DFT results

Q: What does DFT-r2SCAN give for a neutral $\mathrm{Nb_{Ta}}$ center in TaNbN$_2$ [#38] (32-atom supercell at +3% (11$\bar{2}$0) epitaxial strain)?
A: The density of states within about 0.4 eV of the Fermi level is 0.161 states/eV per atom.